Simulation summary

Compound	Space group	System	Functional	Remark	Result
reaction 29/4 Ni2Si(s) + NiCp(NO)(g) → 1/2 Ni31Si12(s) + 1/4 Si3N4(s) + 1/2 SiO2(s) + 15/4 C(s) + 5/4 CH4(g)	-	-	rev-vdW-DF2	this method missed its lab check, putting depositions too far uphill	electronic contribution to the reaction energy -7.29 eV; ΔG at 200 °C with each gas at 1 bar -7.07 eV; ΔG at 300 °C with each gas at 1 bar -7.02 eV; ΔG at 400 °C with each gas at 1 bar -6.96 eV
rhenium	P6₃/mmc	interstitial C at the I2 stacking fault on (0001)	RPBE on r2SCAN geometries	not checked against measurements	segregation energy at the lowest-energy site in the fault (negative = bound) 0.010 eV
gas-phase reaction Ge(NEt2)4 + H2O → Ge(NEt2)3(OH) + HNEt2	-	-	ωB97M-V//PBE0-D3(BJ)	not checked against measurements; the barrier from the reactants' complex may be much higher	Δ‡H (one step, 298 K, from separated reactants) 75.8 kJ/mol; single-step activation free energy from separated reactants at 298 K and 1 bar 130 kJ/mol; single-step activation free energy from separated reactants at 500 K and 1 bar 164 kJ/mol; single-step activation free energy from separated reactants at 700 K and 1 bar 198 kJ/mol
GaN(0001) having three Ga–OH and one Ga–H₂O per four top-layer Ga atoms, with 2.9 Ga–OH per nm² then converted to Ga–Br	-	removal of one surface atom as GaBr3(g), periodic surface cell, 1.05 nm² in area	r2SCAN+rVV10	not checked against measurements; a rebuilt layer, which a real surface needn't reach; an upper bound; the polar slab has an unscreened field; the starting surface has a lower form	minimum removal energy over the sites sampled, any ligands coming from the surface 5.64 eV
pristine Mo(110)	-	bis(ethylbenzene)molybdenum adsorbed on a full inhibitor layer of butanal (bound by butanal → C4H7O* + ½ H2; 5.9 per nm²), lateral cell area 1.54 nm², under 10 Pa of gas	transition-state theory on rev-vdW-DF2//r2SCAN+rVV10	not checked against measurements; with estimated vibrations	log₁₀ of the equilibrium fractional surface coverage of the undissociated molecule at 250 °C, reactions excluded -9.9
rhodium aluminide	Pm-3m	interstitial B (Bᵢ) diffusion	RPBE + harmonic transition-state theory on rescaled r2SCAN geometries and vibrations	not checked against measurements; most of the impurity would be trapped at vacancies, so a measured diffusivity would be lower	base-10 logarithm of the diffusivity D (m²/s) at 100 °C -14.4; base-10 logarithm of the diffusivity D (m²/s) at 400 °C -10.8; base-10 logarithm of the diffusivity D (m²/s) at 800 °C -9.2; Arrhenius activation energy Ea of diffusion at 400 °C 0.59 eV; log10 D0 (D0 in m²/s, T = 400 °C) -6.4
SiF3N(CH3)2 adsorbed on Si-terminated IrSi(011) (axes b < a < c)	-	-	RPBE//rev-vdW-DF2	the same calculation in rev-vdW-DF2 missed its lab check	surface binding energy of the adsorbate, Eb (negative if bound) 0.13 eV; formation energy with gas-phase CH₄, NH₃, SiH₄, HF and H₂ molecules as reference -1.51 eV
pair of neutral Br and Ta atoms in vacuum	-	pair energy minus the sum of the isolated-atom energies, lowest state found	scalar-relativistic r2SCAN	not checked against measurements	pair interaction energy at an interatomic distance of 0.8 Å 519.9 eV; pair interaction energy at an interatomic distance of 0.9 Å 321.3 eV; pair interaction energy at an interatomic distance of 1 Å 203.0 eV
polar orthorhombic (Pca21) Hf₀.₅Zr₀.₅O₂ with Sr on 3.12% of the cation sites and compensating vacancies on 1.56% of the O sites	-	film orientation (111), biaxial strain +1%, alloy model: one Zr₁₆Hf₁₅SrO₆₃ SQS, domain state: single, tensor axes: 1 = long axis, 3 = P direction from the fluorite reference	DFT (PBEsol)	not checked against measurements	piezoelectric strain coefficient d33,f of a clamped thin film, normal to the film plane -1.83 pm/V
InGaZnO₄ in a low-density amorphous state at 5.24 g/cm³	-	O atom (bonded to 1 In, 1 Ga and 2 Zn at 1.85 to 2.11 Å), pristine, quenched model 1	r2SCAN with semicore states	such values missed their lab check; a learned potential made the glass	¹⁷O quadrupole coupling constant (C_Q) 3.03 MHz
bare Ta(110)	-	reaction aniline → NHPh* + H* (by N-H scission), 1.23 nm² cell	r2SCAN+rVV10	not checked against measurements	reaction energy from the separated reactants to the adsorbed products, with the surface annealed -5.29 eV
hydrogenated amorphous silicon carbide (SiC:H) with 42% H (modelled as Si40C44H60)	-	one NO molecule, at one cell's bottleneck, centred 1.58 Å from the nearest atom of the undisturbed glass, closest contact N to H 1.41 Å	r2SCAN on r2SCAN+rVV10 geometries	not checked against measurements; the glass is a bond-switching model; the search can miss sites where the gas takes an electron or reacts; for the intact gas, which may also react with the glass; what the saddle joins is unconfirmed; the gas is partly an ion, which semilocal DFT favours; the top is approximate, as no saddle converged	permeation activation energy EP (maximum along the most favorable pathway through the glass, measured from the free gas) 0.77 eV; diffusion barrier (highest point on the lowest-barrier path through the glass, relative to the lowest-energy site) 0.84 eV
Ni5Al3	Cmmm	0.2 at.% excess Al, with the a axis shorter than b	r2SCAN + dilute-defect thermodynamics	this method missed its lab check on diffusion in compounds; a lower path may exist; a lower form of the defect may exist	total effective activation energy Qa for diffusion parallel to the a axis by the Ni antisite/vacancy defect pair at 300 °C, sum of formation and migration terms 4.80 eV
zinc-blende boron arsenide	-	W interstitial defect	DD-RSH-CAM	a lower state may be missing; spin-orbit coupling matters here, and is left out; less sure for a partly filled d or f shell; this method missed its lab check	donor level (+/0) above Ev 0.65 eV; donor level (+/0) below Ec 1.14 eV
indium arsenide	-	Cu interstitial defect, q = +1	r2SCAN meta-GGA	-	d_Cu–As (3 nearest As) 2.49 Å; d_Cu–In (3 nearest In) 2.78 Å
CH₃CH₂CH₂CH₃* → CH₃CH₂CH₂CH₂* + H* on the Si-terminated NbSi₂(10-12) surface	-	-	harmonic transition-state theory on RPBE//rev-vdW-DF2	the surface itself rearranges; the reactant is unbound in this method, so this means little	log10 of the forward rate constant in s⁻¹ at 200 °C -2.3; log10 of the forward rate constant in s⁻¹ at 300 °C 0.1; log10 of the forward rate constant in s⁻¹ at 400 °C 1.8
reaction GeCl₂(thf)(g) + e⁻ → GeCl₂⁻(g) + THF(g)	-	thf: tetrahydrofuran	PBE0-D3(BJ)//ωB97X-D3(BJ)	not checked against measurements	reaction threshold energy from thermochemistry at 0 K -0.70 eV
an isolated pair of neutral In and Sb atoms	-	lowest electronic state found	scalar-relativistic r2SCAN	-	HOMO level at 0.35 Å separation -5.61 eV; HOMO level at 0.4 Å separation -5.69 eV; HOMO level at 0.45 Å separation -5.82 eV; HOMO level at 0.5 Å separation -5.66 eV; HOMO level at 0.6 Å separation -4.02 eV; HOMO level at 0.7 Å separation -3.08 eV
reaction Ti(CH3)Cl3(g) + 2 SiCl4(g) + 6 H2(g) → TiSi2(s) + CH4(g) + 11 HCl(g)	-	-	rev-vdW-DF2	this method missed its lab check, putting depositions too far uphill	electronic contribution to the reaction energy 7.16 eV; ΔG at 200 °C with each gas at 1 bar 5.14 eV; ΔG at 300 °C with each gas at 1 bar 4.69 eV; ΔG at 400 °C with each gas at 1 bar 4.25 eV
electron-impact ion-pair formation from gas-phase CrCl₂ giving CrCl⁺ and Cl⁻	-	-	CCSD(T)//ωB97X-D3(BJ)	not checked against measurements	reaction threshold energy from thermochemistry at 0 K 8.60 eV
monoclinic gallium oxide	-	Er at the Ga position, 1 × 10²⁰ charge-neutral defects per cm³ on octahedral gallium sites, mean over crystal directions	r2SCAN + T-matrix and Boltzmann transport	this method missed its lab check; probably a little high, from the phonon mesh	relative reduction in κph (300 K) 25 %; 300 K thermal resistivity rise due to defects 18 m K/kW
FeSi-type cobalt monosilicide	-	Ir at the Co position	DFT (PBEsol)	not checked against measurements	P_min, lowest principal value of the elastic dipole tensor Pij (P > 0 for expansion) 9.2 eV; intermediate eigenvalue of the elastic dipole tensor (positive for lattice expansion) 9.2 eV; elastic dipole tensor, max. principal value (> 0 for expansion) 9.8 eV
polar orthorhombic (Pca21) ZrO2 with N on 3.12% of the anion sites and H on 3.12% of the anion sites	-	Zr₃₂O₆₀N₂H₂ supercell, zero stress	r2SCAN+rVV10	-	density 5.971 g cm⁻³; effective polar phonon wavenumber 317 1/cm
one cobalt atom on a free-standing graphene sheet with a four-atom vacancy (a carbon atom and its three bonded neighbours removed)	-	adsorption configuration, supercell of 68 atoms excluding the adatom	r2SCAN+rVV10	-	adatom-side work function 4.48 eV